Simulation summary

formula  symmetry  theory  N_5d(EF) of Ba in states/(eV·Ba atom)  N_5d(EF) of Au in states/(eV·Au atom)
BaAu  Pm-3m  r2SCAN meta-GGA  1.05  0.054